Calculated properties

We ran HSE06 ΔSCF on r²SCAN geometries on Li on Al's site next to a vacancy of N in wurtzite AlN [P63mc] (charge +1, atom: Li with 3 N at 1.92 to 1.95 Å, part of the defect) (remark: such values missed their lab check, which had only other elements) and found that its core-level Li 1s binding-energy shift (relative to Li on Al's site at charge -2) is 1.85 eV.
When La on Hf's site next to interstitial Li in monoclinic HfO2 [P21/c] (charge 0, atom: Li with 4 O at 1.82 to 1.99 Å and 4 Hf at 2.50 to 2.82 Å, part of the defect) is calculated with r²SCAN ΔSCF (remark: such values missed their lab check, which had only other elements), the core-level Li 1s binding-energy shift (relative to Li on Hf's site at charge -3) is 0.82 eV, the initial-state part of the Li 1s shift (relative to Li on Hf's site at charge -3) is 1.54 eV and the final-state (screening) part of the Li 1s shift (relative to Li on Hf's site at charge -3) is -0.72 eV.
When a Li-on-Ga substitution complexed with a Si-on-Ga substitution (LiGa–SiGa) in beta-gallium oxide (charge -1, on the Ga site with 4 O at 1.84 to 1.87 Å and the Ga site with 6 O at 1.94 to 2.07 Å, atom: Li with 6 O at 2.00 to 2.25 Å, part of the defect) is calculated with PBEsol ΔSCF on r²SCAN geometries (remark: such values missed their lab check, which had only other elements), the core-level Li 1s binding-energy shift (relative to Li on Ga's site at charge -2) is 0.52 eV.
We ran r²SCAN ΔSCF on Li on Be's site next to a vacancy of O in wurtzite BeO [P63mc] (charge +1, atom: Li with 3 O at 1.77 to 1.80 Å, part of the defect) (remark: such values missed their lab check, which had only other elements) and found that its core-level Li 1s binding-energy shift (relative to Li on Be's site at charge -1) is 2.41 eV, its initial-state part of the Li 1s shift (relative to Li on Be's site at charge -1) is 2.23 eV and its final-state (screening) part of the Li 1s shift (relative to Li on Be's site at charge -1) is 0.18 eV.
We ran PBEsol ΔSCF on r²SCAN geometries on Sn on Ge's site next to interstitial Li in diamond-cubic Ge [Fd-3m] (at the measured lattice, charge +1, atom: Li with 9 Ge at 2.53 to 2.88 Å and 1 Sn at 2.89 Å, part of the defect) (remark: such values missed their lab check, which had only other elements; one k-point can split like atoms by about 0.3 eV) and found that its core-level Li 1s binding-energy shift (relative to interstitial Li at charge +1) is -0.01 eV.